1. rhombohedral InAl₂N₃ (#146), Sn_{Al} defect (site 2 of 2), 1/8 substitution: DFT (r2SCAN) (remark: doubtful) net spin magnetisation per cell 0.125 μB, highest spin moment of any atom 0.031 μB
2. tetragonal BaPdSi₃(100) slab (#107), 8.7 Å thin film: DFT (LDA) (remark: doubtful) electronic density of states near the Fermi level (within about 0.2 eV) 0.393 states/eV per atom
3. trigonal SrCu₂SnSb₂ (#164), neutral Vac_{Sb} defect, supercell of 24 atoms: DFT (r2SCAN) mean outward relaxation of the nearest neighbours around the defect 0.129 Å, maximum change in position of a host atom 1.009 Å
4. orthorhombic AgInS₂(100) slab, 14.0 Å thin film: WC ionization energy 5.70 eV
5. Rb3FeO3 (C2/m), Co substituting for Fe, 1 in 6: r²SCAN+rVV10 net spin magnetisation per cell 1 μB, highest spin moment of any atom 3.715 μB
6. monoclinic Sr₃In₁₁ (#12), Tl_{In} defect (10-fold site), 1/22 substitution: hybrid DFT (HSE06) electronic density of states near the Fermi level (within about 0.4 eV) 0.342 states/eV per atom
7. orthorhombic Gd₃InO₆ (#36), neutral Gdᵢ defect, supercell of 40 atoms: DFT (r2SCAN) net spin magnetisation per cell 92 μB, highest spin moment of any atom 6.777 μB
8. rhombohedral HgZn₄Te₅ (#160): DFT (PBEsol) reciprocal of the direction-averaged inverse hole effective mass 0.149 m_e